crystal; symmetry; system; method; remark; result
Al2TeSe; R3m; on the lattice of Ga2TeSe; r²SCAN+D3(BJ); -; "nearest-neighbor distance averaged over all atoms 2.541 angstrom; mean distance between the aluminum site and the 4 closest atoms 2.557 angstrom"
SrCu4In; F-43m; on the lattice of CaCu4In; r2SCAN; -; "nearest-neighbor distance averaged over all atoms 2.666 angstrom; mean distance between the strontium site and the 16 closest atoms 3.015 angstrom"
rubidium hydride; R3m; on the lattice of CsH; r2SCAN; -; "nearest-neighbor distance averaged over all atoms 3.166 angstrom; mean distance between the rubidium site and the 6 closest atoms 3.180 angstrom"
In2Ga2PSbAs2; Pm; on the lattice of In2Al2PSbAs2; r2SCAN; -; "nearest-neighbor distance averaged over all atoms 2.510 angstrom; mean distance between the gallium site and the 4 closest atoms 2.514 angstrom"
In3AlS6; Cm; +3.6% shear strain between [100] and [010]; r²SCAN+D3(BJ); doubtful: the cells may differ in a second way, such as a distortion that only some of them made, so their differences needn't come from the stated change; "nearest-neighbor distance averaged over all atoms 2.424 angstrom; minimum distance from In to its nearest neighbors 2.482 angstrom; maximum distance from In to its first-shell neighbors 2.894 angstrom"
Rh3Cu6InSn2; C2/m; +1.5% shear strain between [010] and [100]; r2SCAN; -; "nearest-neighbor distance averaged over all atoms 2.689 angstrom; minimum distance from Rh to its nearest neighbors 2.686 angstrom; maximum distance from Rh to its first-shell neighbors 2.758 angstrom"
La2RuGe; Amm2; -; PBEsol; doubtful; "nearest-neighbor distance averaged over all atoms 2.652 angstrom; a 4.197 angstrom; length of lattice vector c 10.15 angstrom"
Mo3TiC4; Cmmm; on the lattice of Nb3TiC4; PBEsol; -; "nearest-neighbor distance averaged over all atoms 2.202 angstrom; mean distance between the molybdenum site and the 6 closest atoms 2.210 angstrom"
ZnI2; P-3m1; on the lattice of ZnAt2; HSE06+D3; -; "nearest-neighbor distance averaged over all atoms 2.880 angstrom; mean distance between the iodine site and the 3 closest atoms 2.880 angstrom"
Mg4ZnS5; I-4m2; on the lattice of Mg4ZnSe5; r2SCAN; -; "nearest-neighbor distance averaged over all atoms 2.540 angstrom; mean distance between the sulfur site and the 4 closest atoms 2.548 angstrom"
HfSiC2; Cm; on the lattice of TiSiC2; r2SCAN; -; "nearest-neighbor distance averaged over all atoms 1.899 angstrom; mean distance between the hafnium site and the 4 closest atoms 2.173 angstrom"
In2GaTe3; P-3m1; +2% biaxial strain in the (0001) plane, other dimensions held; r2SCAN; -; "nearest-neighbor distance averaged over all atoms 3.088 angstrom; minimum distance from In to its nearest neighbors 3.074 angstrom; maximum distance from In to its first-shell neighbors 3.148 angstrom"
Zn3S2Te; I-4m2; -1.5% uniaxial strain along [001], other dimensions held; r2SCAN; -; "nearest-neighbor distance averaged over all atoms 2.394 angstrom; minimum distance from Te to its nearest neighbors 2.577 angstrom; maximum distance from Te to its first-shell neighbors 2.577 angstrom"
YSc3Ga2N6; P2/m; on the lattice of YSc3In2N6; HSE06; -; "nearest-neighbor distance averaged over all atoms 2.213 angstrom; mean distance between the gallium site and the 6 closest atoms 2.305 angstrom"
GaSbAs2; R-3m; on the lattice of GaAlAs2; PBEsol; -; "nearest-neighbor distance averaged over all atoms 2.603 angstrom; mean distance between the antimony site and the 6 closest atoms 2.731 angstrom"
NiAg4Sn; C2/m; on the lattice of PdAg4Sn; r2SCAN; -; "nearest-neighbor distance averaged over all atoms 2.764 angstrom; mean distance between the nickel site and the 12 closest atoms 2.895 angstrom"